Computed values

tetragonal CoCu2 (I4/mmm, tetragonal)
functional: PBEsol
density of states within about 0.2 eV of the Fermi level: 0.815 states/eV per atom
mean Fermi velocity: 3.581 10⁵ m/s
spin polarisation near the Fermi level: -61.30 %
largest spin moment on one atom: 1.594 μB

Nb (niobium), slab cut parallel to the (111) plane, thickness: approx. 10 Å
functional: PBE
density of states within about 0.2 eV of the Fermi level: 1.336 states/eV per atom

1T-rhodium ditelluride(10-10), t_film = 16.9 Å
functional: LDA
remark: doubtful
density of states within about 0.2 eV of the Fermi level: 0.440 states/eV per atom

hexagonal ZrMoN2(11-20) (P-6m2, hexagonal), t_film = 5.9 Å
functional: LDA
density of states within about 0.2 eV of the Fermi level: 0.668 states/eV per atom

C54 titanium digermanide(100), t_film = 7.6 Å
functional: PBE
density of states within about 0.2 eV of the Fermi level: 0.792 states/eV per atom

orthorhombic palladium monogermanide
functional: PBEsol
density of states within about 0.2 eV of the Fermi level: 0.279 states/eV per atom

CoFe (P-6m2), (11-20) surface, 8.7 Å film
functional: PBE
remark: doubtful
density of states within about 0.2 eV of the Fermi level: 0.929 states/eV per atom
spin polarisation near the Fermi level: -72.90 %

monoclinic NbWMoS6 (Cm, monoclinic), isolated sheet, N = 2 layers
functional: PBEsol
density of states within about 0.2 eV of the Fermi level: 0.378 states/eV per atom

CuSnO2 (P4mm), sheet, 1 layer
functional: LDA
remark: doubtful
density of states within about 0.2 eV of the Fermi level: 0.305 states/eV per atom

θ-tantalum nitride
functional: PW91
density of states within about 0.2 eV of the Fermi level: 0.034 states/eV per atom

PtNiGeSi, slab cut parallel to the (110) plane, ~7 Å slab cut parallel to {110} of the tetragonal parent structure, with Hf occupying the outermost Ge sites
functional: PBE
remark: doubtful
density of states within about 0.2 eV of the Fermi level: 0.325 states/eV per atom

Ta (Im-3m), (001) surface, 10.0 Å film
functional: r2SCAN
density of states within about 0.2 eV of the Fermi level: 0.821 states/eV per atom